First-principles data

Within DFT-r2SCAN, Ba2Pt5Ga4 (space group #69) is found to have a DOS at EF with SOC of 0.36 per eV per atom.

Zr2Pd3Au (space group #99) was studied in DFT-r2SCAN, where its interband ε2 at 0.5 eV equals 44, its interband ε2 at 0.75 eV equals 21, its interband ε2 at 1 eV equals 19, its interband ε2 at 1.25 eV equals 14, its interband ε2 at 1.5 eV equals 11 and its interband ε2 at 2 eV equals 8.2.

Within DFT-r2SCAN, Ca3Al (space group #62) is found to have a single-crystal elastic constant C44 of 17.6 GPa, a single-crystal elastic constant C55 of 17.8 GPa and a single-crystal elastic constant C66 of 24.3 GPa.

YRuRh2B (space group #123) was studied in DFT-r2SCAN, where its orbital-resolved DOS at EF for Y 4d (eV⁻¹ per Y atom) equals 0.11, its orbital-resolved DOS at EF for Ru 4d (eV⁻¹ per Ru atom) equals 0.96, its orbital-resolved DOS at EF for Rh 4d (eV⁻¹ per Rh atom) equals 0.68 and its orbital-resolved DOS at EF for B 2p (eV⁻¹ per B atom) equals 0.044.

CsAgO (space group I4/mmm) was studied in r²SCAN+rVV10, where its E_form equals -0.89 eV atom⁻¹.

C24H20N6O2 (space group #2) was studied in r²SCAN+rVV10, where its nitrogen 2p occupation number per atom equals 3.4 and its nitrogen 2p band centre (filled states only, valence band top at zero) equals -4.22 eV.

Within DFT-r2SCAN, Sc3SbS (space group #15) is found to have a scandium 3d occupation number per atom of 1.9, a scandium 3d band centre (filled states only, Fermi level at zero) of -2.06 eV, an antimony 5s occupation number per atom of 1.6, an antimony 5s band centre (filled states only, Fermi level at zero) of -9.95 eV, an antimony 5p occupation number per atom of 4.0 and an antimony 5p band centre (filled states only, Fermi level at zero) of -3.07 eV.

Within DFT-r2SCAN, Mg4IrAg (space group #12) is found to have a silver electric field gradient (Vzz) of -1.75 ×10²¹ V/m² and a η of the EFG at Ag of 0.89.